Simulation summary

Formula  Space group  Functional  Remark  ΔH_f [eV atom⁻¹]  expt.
Pt3Cd3SnSb  Pmm2, No. 25  revPBE  doubtful: it includes the strain energy of another functional's geometry  -0.18  -
β-Mg3As2  P-3m1, No. 164  PET-OMat-S+D3(BJ) (machine-learned potential)  -  -0.60  Mg3As2 (phase not stated): formation enthalpy = -440 kJ/mol (298 K, Knudsen effusion mass spectrometry)
Ni4GeSi3  P21  PBE  doubtful: it includes the strain energy of another functional's geometry  -0.43  -
NbSiC2  P6_3mc, No. 186  PBE  -  0.10  -
HfNbSiGe  Pmm2, No. 25  PBEsol  -  -0.44  -
Mg8S3Se3Te2  P3m1, No. 156  PET-OMat-S (machine-learned potential)  -  -1.19  -
Sc4InBN6  P3m1  PBEsol  -  -1.10  -
NaLiVNbS6  R3, No. 146  MACE-MPA-0 (machine-learned potential)  -  -0.90  -
BaSr2Ru3O9  Cmmm, No. 65  PBE  -  -1.78  -
SnSi6C  Cm  r2SCAN+rVV10  doubtful: it includes the strain energy of another functional's geometry  0.22  -
Si2CGe  Cm, No. 8  PW91  doubtful: it includes the strain energy of another functional's geometry  0.24  -
NiAs2  Fm-3m  r2SCAN  -  -0.08  -
Au2In  P6_3/mmc, No. 194  PBEsol  -  -0.11  -
ZnSiPSb  Pmm2, No. 25  PBE  -  -0.04  -
Cu2ZnGeSe4  I-4  PBE  doubtful: it includes the strain energy of another functional's geometry  -0.27  -
Ge7C  P3m1, No. 156  PBEsol  -  0.35  -